{"compound": "RbVPS5", "space_group": "C2/m", "method": "r2SCAN+rVV10", "magnetisation μ0M [T]": 0.059}
{"compound": "TaNiRhIr", "space_group": "Pmmm", "method": "DFT (r2SCAN)", "magnetisation μ0M [T]": 0.14, "spin polarization of the density of states at the Fermi level [%]": -43}